Computed values

| Crystal | System | Method | d(O–P) at the defect [Å] | Total spin magnetic moment [μ_B] |
|---|---|---|---|---|
| beta-N4Si3 | P replacing Si paired with the O interstitial, charge 0, Cs symmetry | r2SCAN | 1.485 | 1 |